First-principles data

OSiO on Ir(211) was studied in rev-vdW-DF2, where its d_min(O–Ir), adsorbate O to surface Ir equals 2.17 Å, its d_min(Si–Ir), adsorbate Si to surface Ir equals 2.39 Å and its longest O-Si bond length in the adsorbate equals 1.67 Å.